Computed values

* CsSrSb2As2 (Pm): HSE06 calculated band gap Eg 0.00 eV
* ordered In0.75Al0.25P0.75As0.25 (Amm2, orthorhombic): HSE06 calculated band gap Eg 1.68 eV
* RbLi2YCl6 (R-3, rhombohedral): revM06 calculated band gap Eg 8.28 eV
* Ga4N2AsSb (Pmm2, orthorhombic): vdW-DF calculated band gap Eg 0.00 eV
* Zr3Au2In (P4/mmm, tetragonal): r2SCAN+rVV10+SOC calculated band gap Eg 0.00 eV
* NbRuIrCo (Pmmm, orthorhombic), (001) biaxial strain, ε = +0.8%: r2SCAN+rVV10 calculated band gap Eg 0.00 eV
* niobium subnitride (Nb2N) (Pnnm, orthorhombic): HSE06 calculated band gap Eg 0.00 eV [expt.: Nb2N (hexagonal, P63/mmc): band gap 0 eV (a metal, no gap)]
* ScPdAs (F-43m, cubic): r2SCANh calculated band gap Eg 0.92 eV
* Cs2Li4Br5Cl (I-42m, tetragonal), [100], [001] shear strain component = +1.2%: PBEsol+D3(BJ) calculated band gap Eg 4.49 eV
* ScInSb2S6 (R3m, rhombohedral), (0001) biaxial strain, ε = +3%: r2SCAN calculated band gap Eg 0.78 eV
* ordered Mg0.5Zn0.5PbTe2 (R3m, rhombohedral), constrained to the MgHg2ZnTe4 lattice: PBE0 calculated band gap Eg 1.55 eV
* GaAsS4 (I-4, tetragonal): r2SCAN calculated band gap Eg 2.12 eV
* ordered Ni4Sn0.5Ge0.5 (C2/m, monoclinic), constrained to the Pd8SnGe lattice: BEEF-vdW calculated band gap Eg 0.00 eV
* Li2CdGeSe2Te2 (C2, monoclinic): PBEsol calculated band gap Eg 1.05 eV
* Lu2PdAg (P4/mmm), on the lattice of Y2PdAg: HSE06 calculated band gap Eg 0.00 eV
* CuScSi2O6 (R32, rhombohedral): HSEsol calculated band gap Eg 2.93 eV